First-principles data

4H-silicon carbide (P6_3mc), pair made of a carbon antisite on the silicon site and magnesium substituting for silicon, 4H polytype, charge -2, C1 symmetry, local vibrational mode: the 2nd highest of 4, mostly of atoms other than the defect's C, in a phonon gap | r2SCAN (remark: its lab check passed, but had no case like this) | harmonic wavenumber: 680 1/cm | ω_harm (¹²C → ¹³C at the defect's C): 677 1/cm
2H-MoS2 (P63/mmc), O on S's site next to Se on S's site, 2H polytype, at the measured lattice, charge 0, C1 symmetry, local vibrational mode: the 2nd highest of 4 | RPBE (remark: may lie within the host's longitudinal optical band) | harmonic wavenumber: 478 1/cm
wurtzite gallium nitride (P6_3mc), pair made of magnesium substituting for gallium and silicon substituting for gallium, charge 0, C1 symmetry, local vibrational mode: the 2nd highest of 9, mainly a stretch of N-Si | RPBE at r²SCAN's lattice (remark: may lie within the host's longitudinal optical band) | harmonic wavenumber: 769 1/cm
β-Si3N4(0001) with NH2 and NH coverages of 6.0 and 6.0 nm⁻², band of the C-N stretch of N bonded to C and Mo (mixed with the rock of CH3 bonded to C; skeletal bend at C bonded to three C and N; the lower in wavenumber of 2 such; one mode per cell) at the reacting site after the step N-H* + Mo(NtBu)2(NMe2)2 → N-Mo(NtBu)2(NMe2)* + HNMe2, 1.5 nm² cell | rev-vdW-DF2 (remark: such values missed their lab check in r2SCAN+rVV10; the product may have lower forms) | harmonic wavenumber: 1177 1/cm
periclase (magnesium oxide), pair made of aluminum substituting for magnesium and boron substituting for magnesium, charge +1, Cs symmetry, local vibrational mode: the 3rd highest of 3 | r2SCAN (remark: its lab check passed, but had no case like this) | harmonic wavenumber: 763 1/cm | harmonic LVM frequency for ¹⁰B instead of ¹¹B at the defect B site: 785 1/cm | ¹⁸O-labelled mode wavenumber in the harmonic approximation (label replacing one ¹⁶O at 1.55 Å from the B of the defect): 759 1/cm
α-cristobalite SiO2(101) with 4.9 single silanols per nm², band of the bend of OH bonded to Hf and Si (one mode per cell) at the reacting site after the step Si-O-H* + HfCl4 → Si-O-HfCl3* + HCl (earlier: SiCl4 binds at O-H and loses Cl as HCl, then H2O replaces the grafted group's Cl with OH, releasing HCl (three times)), 1.6 nm² cell | PBEsol (remark: such values missed their lab check in r2SCAN+rVV10; the product may have lower forms) | harmonic wavenumber: 1024 1/cm
pristine Si(001)(2×1), band of the wag of GeH2 bonded to C and Si (mixed with the rock of CH3 bonded to Ge; one mode per cell) at the reacting site after the step GeH3CH3(g) → GeH2CH3* + H* (at the two atoms of one dimer (bare Si and bare Si)), 2.4 nm² cell | PBEsol (remark: the product may have lower forms) | harmonic wavenumber: 623 1/cm
hydroxylated wz-ZnO(0001) with 5.6 OH per nm² in bridging positions, band of the O-H stretch of weakly hydrogen-bonded OH bonded to three Zn (one mode per cell) at the reacting site after the step O-H* + MoO2Cl2 → O-MoO2Cl* + HCl, 1.1 nm² cell | rev-vdW-DF2 (remark: such values missed their lab check in r2SCAN+rVV10; the slab has an unscreened polarization field; the product may have lower forms) | harmonic wavenumber: 3651 1/cm